Q: What does HSE06 hybrid DFT give for Ga7Te8Cl5 [P1]?
A: The theoretical electronic band gap is 1.4 eV.

Task: estimate the r2SCAN+rVV10 result for Ca₂MgSnTe₄ [R3̄m, rhombohedral].
Answer: formation energy -1.2 eV per atom

Task: estimate the r2SCAN meta-GGA result for LiCuAl2S4 [I-4].
Answer: self-trapped hole (STH) binding energy 0.17 eV and hole polaron level depth (ε_pol − E_VBM) 0.42 eV

Task: estimate the r2SCAN meta-GGA result for MnMo₃Si₈ [C2/m, monoclinic].
Answer: net magnetization 0.0 Bohr magnetons per atom

Q: What does r2SCAN meta-GGA give for Hg₂Ru₆Ta₁₁ [Cmmm, orthorhombic]?
A: The net magnetization is 0.0 Bohr magnetons per atom.

Q: What does DD-r2SCANH with spin-orbit coupling give for I₁₂Mg₃Sb₂Sn₃ [P3m1, trigonal]?
A: The theoretical electronic band gap is 1.5 eV.

Task: estimate the the study of adsorption in HSE06 (starting from r2SCAN's structures) result for a (110) slab of PdSe₃Si [P4/m, tetragonal] (slab: large).
Answer: energy of adsorption of CO from the Heyd–Scuseria–Ernzerhof (HSE06) functional -0.12 eV

Task: estimate the r2SCAN meta-GGA result for a (010) slab of O₅SiZn₂ [Imm2, orthorhombic].
Answer: specific surface energy 1.0 J/m²

Q: What does HSE06 hybrid DFT give for KPbBiTeO6 [P21]?
A: The theoretical electronic band gap is 2.8 eV.

Task: estimate the r2SCAN meta-GGA result for HfO₂Sc [P3̄m1, trigonal].
Answer: area-weighted mean surface energy from the Wulff construction 0.75 J/m², surface area fraction of the dominant form on the equilibrium crystal shape 64 %, flatness of the Wulff construction 3.36, Wulff shape elongation 1, sphericity of the equilibrium crystal shape 0.70 and formation energy E_f of 5 nm NPs -2.892 eV per atom

Q: What does r2SCAN meta-GGA give for Ca₂CoMnO₁₀Si₂ [P1̄, triclinic]?
A: The theoretical electronic band gap is 0.6 eV.

Task: estimate the DFT (PBEsol) result for C₆N₂₂Si₆Zr₂₁ [P3̄m1, trigonal].
Answer: formation energy -1.5 eV per atom

Q: What does r2SCAN+rVV10 give for Mg₂O₄Pd [Imma, orthorhombic]?
A: The D_calc is 4.80 g/cm³, the energy relative to competing phases is 18 meV/atom and the E_coh per atom is 4.76 eV per atom.

Q: What does HSE06 hybrid DFT give for Ca2Zn2ThSi3O12 [I41/acd]?
A: The theoretical electronic band gap is 5.3 eV.

Q: What does r2SCAN meta-GGA give for Th₅Y [P3̄m1, trigonal]?
A: The D_calc is 10.70 g/cm³, the energy relative to competing phases is 7 meV/atom, the E_coh per atom is 5.63 eV per atom and the DOS(E_F) is 1.19 per eV per atom.

Task: estimate the r2SCAN+rVV10 result for Pt₄Te₇ [P3m1, trigonal].
Answer: volume per atom 27 A^3/atom

Q: What does r2SCAN meta-GGA give for GeRu₂Ti [Fm3̄m, cubic]?
A: The net magnetization is 0.0 Bohr magnetons per atom.

Task: estimate the RPBE result for a (112) slab of ordered TaRu₂Sn₀.₅Ge₀.₅ [P4/mmm, tetragonal] (slab: large).
Answer: adsorption energy of atomic carbon at the GGA-RPBE level 2.21 eV, adsorption energy of atomic oxygen at the GGA-RPBE level -0.79 eV and ΔE_C* − ΔE_O* (RPBE) 3.00 eV

Task: estimate the r2SCAN meta-GGA result for Ni3Ga2Al [Cmmm].
Answer: volume per atom 12 A^3/atom

Q: What does r2SCAN meta-GGA give for Ac₃O₄ [P3̄1m, trigonal]?
A: The bulk modulus B is 88 GPa.

Q: What does r2SCAN+rVV10 give for FHMg₇O₇ [P3̄m1, trigonal]?
A: The net magnetization is 0.0 Bohr magnetons per atom.

Task: estimate the r2SCAN meta-GGA result for Nb₂PSTa₆ [P4mm, tetragonal].
Answer: rigidity modulus 70 GPa and Young's modulus (Y) 179 GPa

Task: estimate the derived from HSE06, and from the study of doping limits (r2SCAN+rVV10, against HSE06's band edges) result for ordered Hg₀.₅Zn₀.₅Te [P4̄m2, tetragonal].
Answer: width of the Fermi-level window between the doping limits 1.37 eV

As measured, Co2Ta (α, MgZn2 type, P63/mmc) has a density of 12.73 g/cm³ (X-ray density, X-ray diffraction).
Task: estimate the r2SCAN meta-GGA result for cubic Laves phase Co₂Ta.
Answer: D_calc 12.89 g/cm³, E_coh per atom 5.91 eV per atom and DOS(E_F) 0.684 per eV per atom

Q: What does r2SCAN meta-GGA give for Agᵢ in GeO₁₂P₃Sb [R3̄, rhombohedral] (remark: may include the filling of a band)?
A: The binding energy of a single interstitial Ag atom is -1.84 eV.

Q: What does r2SCAN+U+rVV10 give for CuMgO₁₀Se₃Te [P1̄, triclinic]?
A: The D_calc is 4.69 g/cm³ and the energy relative to competing phases is 35 meV/atom.

Q: What does r2SCAN meta-GGA give for the (100) surface of Gd8Si4O19 [P21]?
A: The valence band maximum below the vacuum level is 3.6 eV.

Q: What does r2SCAN meta-GGA give for a (110) slab of MnN [P4/mmm, tetragonal] (remark: on the first side of (110), O next to Mn, H to N)?
A: The E_ads(dissociated H₂O, adjacent fragments, r2SCAN) is -0.25 eV.

Task: estimate the r2SCAN meta-GGA result for P₉U₂Zr₆ [P3̄1m, trigonal].
Answer: site magnetic moment (max.) 1.94 Bohr magnetons, saturation magnetization 0.14 T, magnitude of the spin polarization at the Fermi level 43 % and energy gain of the FM state over the most stable alternative spin configuration 12 meV per magnetic atom

Task: estimate the r2SCAN+rVV10 result for Cu₂NbRbS₂Se₂ [P4̄, tetragonal].
Answer: volume per atom 28 A^3/atom

Task: estimate the r2SCAN meta-GGA result for GaO₆Rh₃ [R3̄, rhombohedral].
Answer: D_calc 7.59 g/cm³, energy relative to competing phases 41 meV/atom and E_coh per atom 4.78 eV per atom

Q: What does r2SCAN meta-GGA give for the (010) surface of BaSrRh4As4 [Cmmm]?
A: The ΔE_C* (r2SCAN) is 3.38 eV.